Simulation summary

crystal & system & functional & remark & quadrupole coupling C_Q of ¹¹⁵In [MHz] & field-gradient asymmetry η \\
\hline
InGaZnO$_4$ (amorphous) & In atom (with a share of the trapped electrons; neighbours O at 2.12, 2.15, 2.26 and 2.29 Å; nearest metal Zn at 2.99 Å; 2.86 Å from the defect) at interstitial H (charge -1; as a hydroxyl; nearest metals Zn at 2.6 Å, Zn at 2.7 Å, In at 2.7 Å, In at 2.9 Å and Zn at 3.4 Å) & HSE06 on r2SCAN geometries & such values missed their lab check, which had only other elements; a learned potential made the glass; it may ionize in a larger cell; metals trap two of the electrons, and in HSE06 such forms are almost never as stable as charge +1 & 209 & 0.56 \\